DFT results

δ′-NbN [P6$_{3}$/mmc, no. 194] (uniaxial strain ε = -1.6% along [0001]) was studied in PBEsol+DMFT, where its highest long-lived on-site d-electron moment in the paramagnetic (PM) phase equals 0.058 μ_B, its instantaneous d-shell moment (maximum over sites) equals 1.566 μ_B and its mass enhancement m*/m equals 1.074.
SnGeO4 [I-4m2] (at 10 GPa) was studied in DFT (r2SCAN), where its ΔV/V equals -4.899 %.
Sc$_{6}$TeO$_{12}$ [R$\bar{3}$, no. 148] was studied in DFT (r2SCAN), where its calculated smallest direct gap equals 4.311 eV.
Ta$_{2}$WN$_{3}$ [P$\bar{6}$2c, no. 190] was studied in PET-OMat-S (machine-learned potential), where its Hill-averaged shear modulus G$_{H}$ equals 156.4 GPa, its polycrystalline Young's modulus (Hill) equals 403.8 GPa, its C11 equals 497.9 GPa, its C12 equals 253.3 GPa, its C13 equals 193.7 GPa and its C33 equals 625.5 GPa.
Within DFT (r2SCAN), BaRuAs [P4/nmm, no. 129] (under biaxial strain of -1% in the (001) plane) is found to have a lattice constant a of 4.157 Å, a length of lattice vector c of 10.01 Å, a ρ of 6.018 g/cm³, an average nearest-neighbor distance of 2.738 Å, a shortest Ru–neighbor distance in the first coordination shell of 2.431 Å and a maximum first-shell Ru–neighbour separation r$_{max}$ of 2.431 Å.
Within MACE-MPA-0 (machine-learned potential), SnSi6C2Ge5 [R3m] is found to have a V/N of 19.4 A^3/atom.
Within PBE0, Li$_{4}$S$_{3}$OH$_{4}$ [Pm, no. 6] is found to have a highest Γ-point phonon frequency of the simulation cell of 3778 1/cm.
NaC2Se2 [C2/m] was studied in AM05 (remark: doubtful), where its electron band mass equals 1.56 mₑ.
Ta$_{2}$MnFeRu$_{4}$ [I4/mmm, no. 139] was studied in DFT (PBEsol), where its ν$_{VRH}$ equals 0.315, its polycrystalline P-wave velocity equals 5.479 km s⁻¹, its polycrystalline shear wave velocity equals 2.848 km s⁻¹ and its Θ$_{D}$ (elastic) equals 391.9 K.
CuBS$_{2}$ [I$\bar{4}$2d, no. 122] (under biaxial strain of +3% in the (110) plane) was studied in DFT (r2SCAN), where its min. optical phonon freq. at Γ (imag. as negative) equals 93.44 1/cm, its mean clamped-ion dielectric constant equals 7.773 and its polarization-averaged long-wavelength refractive index equals 2.788.
YCuOSe [P4/nmm, no. 129] was studied in DFT (PBEsol), where its Θ$_{D}$ (elastic) equals 335.3 K.
Within hybrid DFT (HSE06), β-Sn (uniaxial strain ε = +0.5% along [100]) (remark: without LO-TO splitting) is found to have a highest optical phonon frequency at Γ of 126 1/cm. When Sn (β-Sn, I41/amd) is measured, the highest zone-centre phonon is 126.6 cm⁻¹ (Γ5 mode, zero-pressure value of fit to pressure data, Raman spectroscopy).
Mg$_{2}$CdS$_{3}$ [Cc, no. 9] was studied in hybrid DFT (HSE06), where its V/N equals 23.6 A^3/atom.
Within HSEsol+SOC, SrHOBr [P63mc] (remark: without LO-TO splitting) is found to have a highest optical phonon frequency at Γ of 3772 1/cm.
Within DFT (PBEsol), YScPdPt [Amm2, no. 38] is found to have a V/N of 19.9 A^3/atom.
SnP$_{3}$ [Pmm2, no. 25] was studied in HSEsol, where its electronic DOS in a window of about ±0.2 eV centered on the Fermi energy equals 0.215 states/eV per atom.
Within DFT (r2SCAN), InAlO$_{3}$ [R3c, no. 161] is found to have an electron band mass of 0.31 mₑ.
BaSrCrTaO6 [F-43m] was studied in DFT (PBEsol) (remark: not the ground state), where its min. optical phonon freq. at Γ (imag. as negative) equals 75.01 1/cm.
LiAgGa$_{2}$S$_{4}$ [I$\bar{4}$2m, no. 121] (under biaxial strain of +2.4% in the (001) plane) was studied in DFT (r2SCAN), where its V/N equals 21.0 A^3/atom.
Within DFT (r2SCAN), Cs$_{2}$KAuF$_{6}$ [Fm$\bar{3}$m, no. 225] (lattice fixed to that of Cs$_{2}$KCuF$_{6}$) is found to have an average nearest-neighbor distance of 2.335 Å and a mean Au-site bond distance (CN = 6) of 2.091 Å.
cubic Mg$_{2}$Si (under biaxial strain of -1% in the (111) plane) was studied in PBEsol+D3(BJ), where its energy relative to the unstrained structure equals 1.956 meV per atom and its average in-plane stress (tensile positive) equals -1.544 GPa.
Ba$_{3}$As$_{2}$O$_{8}$ [R$\bar{3}$m, no. 166] (lattice fixed to that of Ba$_{3}$Ta$_{2}$O$_{8}$) was studied in DFT (r2SCAN), where its min. optical phonon freq. at Γ (imag. as negative) equals 30.21 1/cm, its mean clamped-ion dielectric constant equals 3.147, its polarization-averaged long-wavelength refractive index equals 1.774 and its signed birefringence (n$_{ε}$ − n$_{ω}$) equals 0.017.
Within WC, YCuP$_{2}$ [I$\bar{4}$m2, no. 119] is found to have an electronic DOS in a window of about ±0.2 eV centered on the Fermi energy of 0.277 states/eV per atom and an average v$_{F}$ of 4.592 10⁵ m/s.
V$_{2}$NbCN$_{2}$ [Imm2, no. 44] was studied in hybrid DFT (HSE06), where its electronic DOS in a window of about ±0.4 eV centered on the Fermi energy equals 0.169 states/eV per atom.
CsRbLi4BiSb [Pmm2] was studied in hybrid DFT (HSE06), where its energy relative to the composition-weighted average of CsRbLi$_{4}$Sb$_{2}$ and CsRbLi$_{4}$Bi$_{2}$ in their Pmm2 forms equals 0.262 meV per atom and its direction-averaged hole mass m$_{h}$ (harmonic mean) equals 0.311 mₑ.
Sn$_{2}$Pt$_{2}$S$_{7}$Te [Cm, no. 8] (+5.4% shear, axes [001] and [010]) was studied in DFT (PBEsol), where its calculated smallest direct gap equals 0.608 eV.
LiSrAs [P63/mmc] was studied in DFT (r2SCAN), where its direction-averaged hole mass m$_{h}$ (harmonic mean) equals 0.285 mₑ.
Within hybrid DFT (HSE06), BaCaCu$_{2}$AsP [C2/m, no. 12] (remark: doubtful) is found to have a calculated smallest direct gap of 0.238 eV.
Within MACE-MPA-0+D3(BJ) (machine-learned potential), Cu$_{2}$Bi$_{2}$O$_{2}$SSe [P4mm, no. 99] is found to have a C44 of 32.21 GPa and a ν$_{VRH}$ of 0.335.
BaGa5 [P6/mmm] was studied in OFR2, where its V/N equals 21.7 A^3/atom.
Within WC, CuGePTe [R3m, no. 160] is found to have a heat of formation of 0.09 eV per atom.
Within HSEsol+SOC, Cu$_{3}$AsTe$_{2}$Se$_{2}$ [C2, no. 5] (uniaxial strain ε = +2% along [001]) is found to have an electronic DOS in a window of about ±0.2 eV centered on the Fermi energy of 0.029 states/eV per atom, an energy relative to the unstrained structure of 1.376 meV per atom and a longitudinal stress in uniaxial tension (+) or compression (−) of 0.954 GPa.